Computed values

Task: estimate the r2SCAN ΔSCF result for the Ge_Zr–Ca_Zr pair in baddeleyite (ZrO2) (charge -2, atom: Ca with 7 O at 2.22 to 2.48 Å, part of the defect) (remark: such values missed their lab check, which had only other elements).
Answer: core-level Ca 2p binding-energy shift (relative to Ca on Zr's site at charge -2) 0.34 eV, initial-state part of the Ca 2p shift (relative to Ca on Zr's site at charge -2) 0.33 eV and final-state (screening) part of the Ca 2p shift (relative to Ca on Zr's site at charge -2) 0.01 eV

Q: What does HSE06 ΔSCF on r2SCAN geometries give for the Ga_i–Ca_Ga pair in monoclinic Ga2O3 (charge 0, on the Ga site with 6 O at 1.94 to 2.07 Å, atom: Ca with 6 O at 2.17 to 2.32 Å, part of the defect) (remark: such values missed their lab check, which had only other elements)?
A: The core-level Ca 2p binding-energy shift (relative to Ca on Ga's site at charge -1) is 0.58 eV.